{"formula": "NeVOF2", "sg": "P4mm", "xc": "r2SCAN+rVV10", "net magnetic moment [μB per atom]": 0.00}
{"formula": "orthorhombic lead monoxide", "xc": "r2SCAN+rVV10", "bulk modulus [GPa]": 29, "experiment": "bulk modulus = 22.7 GPa (massicot, single crystal, isothermal, single-crystal XRD compression)"}
{"formula": "SrCoSi", "sg": "P4/nmm", "xc": "r2SCAN", "bulk modulus [GPa]": 42}
{"formula": "U3B2C3", "sg": "Cmmm", "xc": "r2SCAN", "largest atomic moment [μB]": 1.37, "magnetisation [T]": 0.00, "size of the spin polarisation at Fermi level [%]": 0.0, "lead of parallel spins over the best other order [meV per magnetic atom]": -11}